Computed values

Compound  Symmetry  Case  Theory  Result
In3Ga4P6As  R3m, no. 160  +3% biaxial strain in the (0001) plane  GFN1-xTB (tight binding)  energy relative to the unstrained cell 16.84 meV/atom; mean in-plane stress, positive in tension 3.624 GPa
RbGaH4  F-43m, no. 216  +1% biaxial strain in the (111) plane  DFT-LDA  energy relative to the unstrained cell 0.241 meV/atom; mean in-plane stress, positive in tension 0.238 GPa
InAl2N3  P-3m1, no. 164  +1.6% uniaxial strain along [11-20], other dimensions held  SG4  energy relative to the unstrained cell 3.301 meV/atom; uniaxial stress, positive in tension 6.977 GPa
Hf2SnS2Se4  P3m1, no. 156  +2% uniaxial strain along [11-20]  rVV10  energy relative to the unstrained cell 3.146 meV/atom; uniaxial stress, positive in tension 1.974 GPa
ScGaAl2N4  P-42m  +1.5% biaxial strain in the (001) plane, other dimensions held  r2SCAN+rVV10  energy relative to the unstrained cell 6.108 meV/atom; mean in-plane stress, positive in tension 5.757 GPa
Ag2SiS3  Cc, no. 9  -3% uniaxial strain along [010]  r²SCAN  energy relative to the unstrained cell 3.415 meV/atom; uniaxial stress, positive in tension -1.626 GPa
Na2LiRhCl6  R3, no. 146  +1.6% uniaxial strain along [0001]  MACE-MPA-0 (machine-learned potential)  energy relative to the unstrained cell 0.500 meV/atom; uniaxial stress, positive in tension 0.379 GPa
GaAl2BP4  R3m, no. 160  -1.2% biaxial strain in the (0001) plane  r²SCAN  energy relative to the unstrained cell 3.519 meV/atom; mean in-plane stress, positive in tension -2.615 GPa
Cd5SSeTe3  R3m, no. 160  -0.8% uniaxial strain along [0001]  r²SCAN  energy relative to the unstrained cell 0.349 meV/atom; uniaxial stress, positive in tension -0.440 GPa
Mg2Cd2SSe3  P3m1, no. 156  +2% biaxial strain in the (11-20) plane  PET-MAD-S 1.6+D3(BJ) (machine-learned potential)  energy relative to the unstrained cell 5.108 meV/atom; mean in-plane stress, positive in tension 1.538 GPa
FrTl2NbS4  I-42m, no. 121  -1.6% uniaxial strain along [110]  PET-MAD-S 1.6+D3(BJ) (machine-learned potential)  energy relative to the unstrained cell -1.103 meV/atom; uniaxial stress, positive in tension 0.181 GPa
InSiTe3  P-31m, no. 162  -2.4% uniaxial strain along [1-100]  rVV10  energy relative to the unstrained cell 3.615 meV/atom; uniaxial stress, positive in tension -1.539 GPa